DFT results

Q: What does LDA+SOC give for B1 PbSe (remark: doubtful: the gap is so narrow that the bands may be crossed or inverted)?
A: The theoretical minimum direct band gap is 0.067 eV.
Experimentally, it has a smallest direct gap of 0.29 eV (rocksalt, 300 K, direct).

Q: What does GGA-PBEsol give for Cd5S3Se2 in R3m?
A: The lattice constant a is 4.195 angstrom, the unit-cell parameter c is 51.45 angstrom, the ρ is 5.186 g/cc and the ⟨dNN⟩ is 2.554 angstrom.